Computed values

CsCuO in I4/mmm
functional: r2SCAN meta-GGA
net magnetization: 0.00 Bohr magnetons per atom

Mn5FeO8 in I-4m2
functional: r2SCAN meta-GGA
net magnetization: 0.50 Bohr magnetons per atom

NaLi3Cr3F12 in Pnnn
functional: r²SCAN+U
remark: the magnetic order is undecided
net magnetization: 0.53 Bohr magnetons per atom

lithium cyanate (LiOCN) in R3m
functional: r2SCAN meta-GGA
net magnetization: 0.00 Bohr magnetons per atom